Ge-doped wurtzite AlN with Ge on 6.25% of cation sites and charge-compensating vacancies on 2.08% of cation sites (unstressed, one Al₄₄Ge₃N₄₈ SQS, +P to −P along the lowest unconstrained path located, 48 f.u. switched) was studied in HSE06 on r²SCAN+rVV10 geometries, where its calculated band gap (at the transition state) equals 3.9 eV.
a (001)-oriented TiO₂/SiO₂ superlattice in the rutile structure (1 and 1 cation planes in turn, stress-free, space group Cmmm) was studied in G0W0@PBEsol on r²SCAN+rVV10 geometries (remark: not checked against measurements), where its calculated band gap equals 3.2 eV.
(La, Ti)-codoped HfO₂ in the antipolar Pbca structure (12.5% and 6.25% cation substitution, respectively, with compensating vacancies at 3.12% of O sites) (0 GPa, Hf₂₆La₄Ti₂O₆₂ quasirandom supercell, single configuration) was studied in HSE06 on r²SCAN+rVV10 geometries (remark: not checked against measurements), where its calculated band gap (counting any defect levels) equals 4.8 eV.
Within r²SCAN+rVV10, a (110)-oriented TiO₂/SiO₂ superlattice in the rutile structure (3 and 1 cation planes in turn, stress-free, space group Pmma) (remark: not checked against measurements; functionals give different space groups) is found to have a calculated band gap of 1.7 eV.
Within GGA-PBEsol, rutile TiO₂ with 4 Ti replaced by Ta, plus 1 Ti vacancy, per 16 formula units (relaxed to zero stress, lowest-energy configuration sampled, SG C2) (remark: not checked against measurements; the rutile cell can't hold a distortion that may lower it) is found to have a calculated band gap of 1.9 eV.
Within HSE06 on r²SCAN+rVV10 geometries, rock salt AlN with Hf on 4.17% of the cation sites and C on 4.17% of the anion sites (stress-free, one quasi-random Al46Hf2C2N46 cell) (remark: this method missed its lab check) is found to have a calculated band gap (counting any defect levels) of 4.3 eV.
Within HSE06 on r²SCAN+rVV10 geometries, the 180° domain wall on (10-10) in wurtzite ZnSe (the zigzag inversion boundary IDB*, at +3% biaxial strain across the polar axis) (remark: not checked against measurements; small changes of the gap are unreliable) is found to have a calculated band gap (of a single domain, on the supercell's k-mesh) of 2.1 eV, a calculated band gap (with the walls, on the supercell's k-mesh) of 2.1 eV, a valence band edge relative to a single domain's of 0.03 eV and a conduction band edge relative to a single domain's of 0.01 eV.
HfO₂ in the monoclinic P21/c structure, Si content 3.12% of cation sites, uncompensated oxygen-vacancy content 3.12% of oxygen sites (0 GPa, Hf₃₁SiO₆₂ quasirandom supercell, single configuration) was studied in r²SCAN (remark: not checked against measurements), where its calculated band gap (counting any defect levels) equals 1.6 eV.